Simulation summary

HfCu₂ in P6/mmm (under biaxial strain of +2.25% in the (0001) plane) was studied in HSE06, where its lowest ω_opt(Γ) (< 0 if imaginary) equals 108.1 cm-1.

Within HSE06, ordered BeZn₀.₅Hg₀.₅S₂ in P4̄2m is found to have a lowest ω_opt(Γ) (< 0 if imaginary) of 68.80 cm-1.

TiZnRhGa in I4̄m2 was studied in PBEsol, where its lowest ω_opt(Γ) (< 0 if imaginary) equals 127.2 cm-1.

ordered Ba₀.₅Sr₀.₅Ga₂S₂Se₂ in C222 (at 4 GPa) was studied in PET-OMAD-S (machine-learned potential), where its lowest ω_opt(Γ) (< 0 if imaginary) equals 25.82 cm-1.

Within r2SCAN, Ga₇N₂P₂As₃ in R3m (under biaxial strain of +1.5% in the (0001) plane) is found to have a lowest ω_opt(Γ) (< 0 if imaginary) of 39.38 cm-1.

NaAgCdGeSe4 in I-4 (-0.5% uniaxial strain along [100]) was studied in PBEsol, where its lowest ω_opt(Γ) (< 0 if imaginary) equals 19.35 cm-1.

Ni5SiAs in P4/mmm (-0.5% uniaxial strain along [001]) was studied in PBEsol, where its lowest ω_opt(Γ) (< 0 if imaginary) equals 149.2 cm-1.

Within PBEsol, Ca₂MgPAs in Cmc2₁ (+2.4% (010) biaxial strain, out-of-plane dimension fixed) is found to have a lowest ω_opt(Γ) (< 0 if imaginary) of 91.88 cm-1, an average high-frequency dielectric constant of 8.732 and an orientationally averaged refractive index in the long-wavelength limit of 2.955.

Within r2SCAN, Re₂CoGa in F4̄3m is found to have a lowest ω_opt(Γ) (< 0 if imaginary) of 145.2 cm-1.

Within PBEsol, TaTi₃C₂N₂ in P3m1 is found to have a lowest ω_opt(Γ) (< 0 if imaginary) of 95.44 cm-1, a phonon resistivity ρ_ph perpendicular to c at room temperature of 33.12 uOhm cm, a phonon-limited resistivity along the c axis at room temperature of 30.23 uOhm cm, a total EPC strength λ of 0.440 and an electron mean free path λ (300 K) of 5.103 nm.

Within PET-OMat-S (machine-learned potential), Cd4ZnSe2Te3 in R3m is found to have a lowest ω_opt(Γ) (< 0 if imaginary) of 22.47 cm-1.

Within HSE06, SrIrCuZn in R3m (ε_[11̄00] = -1.5%, uniaxial) is found to have a lowest ω_opt(Γ) (< 0 if imaginary) of 65.85 cm-1.

Within PBEsol, NaNb₃O₈ (sodium triniobate) in C2/c is found to have a lowest ω_opt(Γ) (< 0 if imaginary) of 72.05 cm-1, an average high-frequency dielectric constant of 5.483 and an orientationally averaged refractive index in the long-wavelength limit of 2.342.

Within HSE06, SrNiSi in P4/nmm is found to have a lowest ω_opt(Γ) (< 0 if imaginary) of 67.58 cm-1.

Within r2SCAN+D3(BJ), K2SiH6 in P-3m1 is found to have a lowest ω_opt(Γ) (< 0 if imaginary) of 119.2 cm-1, an average high-frequency dielectric constant of 3.094, an orientationally averaged refractive index in the long-wavelength limit of 1.759 and a birefringence (n_e − n_o) of -0.051.

AgCu in P63/mmc was studied in PBEsol, where its lowest ω_opt(Γ) (< 0 if imaginary) equals 92.19 cm-1.

Hf3S2Se3Te in P3m1 (-2.4% biaxial strain in the (0001) plane) was studied in rVV10, where its lowest ω_opt(Γ) (< 0 if imaginary) equals 17.76 cm-1.

Sc₂SbSe in P4/mmm (lattice parameters set to In₂SbSe values) was studied in r2SCAN, where its lowest ω_opt(Γ) (< 0 if imaginary) equals 47.61 cm-1.

CrIr5 in Cmmm was studied in MACE-MPA-0 (machine-learned potential), where its lowest ω_opt(Γ) (< 0 if imaginary) equals 98.94 cm-1.

Mg₂CoZn₂Ag in C2/m was studied in HSE06, where its lowest ω_opt(Γ) (< 0 if imaginary) equals 62.06 cm-1.

Within PBEsol, ordered Ga₀.₈₇₅Al₀.₁₂₅N in R3m is found to have a lowest ω_opt(Γ) (< 0 if imaginary) of 59.16 cm-1, a κ_l,avg (300 K) of 123.5 W/(m K), a 300 K lattice thermal conductivity (LTC) transverse to the c axis of 140.6 W/(m K), a c-axis κ_lat at room temperature of 89.39 W/(m K) and an isotropic average of the lattice thermal conductivity tensor at room temperature in the absence of isotopic disorder of 145.9 W/(m K).

MgGa₃O in Pm3̄m was studied in PBEsol, where its lowest ω_opt(Γ) (< 0 if imaginary) equals -199.6 cm-1.

Within rVV10, HfW₂O₈ (hafnium tungstate) in P3̄m1 (under biaxial strain of +1.6% in the (0001) plane) (remark: doubtful: it relaxed to a cell whose proportions differ from the given one's by over 8%) is found to have a lowest ω_opt(Γ) (< 0 if imaginary) of 56.47 cm-1.

AgCuSc2Se4 in I-42m (+1.5% uniaxial strain along [001], other dimensions held) was studied in r2SCAN, where its lowest ω_opt(Γ) (< 0 if imaginary) equals 30.41 cm-1, its average high-frequency dielectric constant equals 7.130 and its orientationally averaged refractive index in the long-wavelength limit equals 2.670.